Calculated properties

1. Nb4AsP3 in Pmm2, neutral As vacancy (site 1 of 2), 32-atom cell, from the pure elements: vdW-DF3-opt2 (remark: doubtful: it includes the strain energy of another functional's geometry) formation energy E_f 3.82 eV
2. Al7Ag5 in Pm, neutral Ag vacancy (V_Ag) (site 3 of 4), 24-atom simulation cell, Al-rich chemical potentials: DFT-r2SCAN formation energy E_f 0.59 eV
3. Zn2MgS2Se in Cm, neutral Zn vacancy (V_Zn) (next to 2 S and 2 Se), 36-atom supercell, elemental reference states: PET-OMat-S (machine-learned potential) formation energy E_f 3.73 eV
4. Hg2CdS2Se in C2, neutral Cu at an interstitial site (Cu_i), 24-atom supercell, elemental reference states: SCAN (remark: doubtful: it includes the strain energy of another functional's geometry) formation energy E_f 1.20 eV